compound & theory & remark & valence offset (film less substrate) [eV] & conduction offset (film less substrate) [eV] \\
\hline
Ga$_2$AsP(001) [P-4m2] [zincblende (100)] on top of ZnSe(100) [F-43m], fit 2 & r2SCAN+rVV10 with HSE06 band edges & not checked against measurements & 0.39 & -0.19 \\
Cm ScAl3N4(010) [wurtzite (11-20)] on Pca21 HfO2(210) & r2SCAN+rVV10 with HSE06 band edges & - & 1.60 & 0.60 \\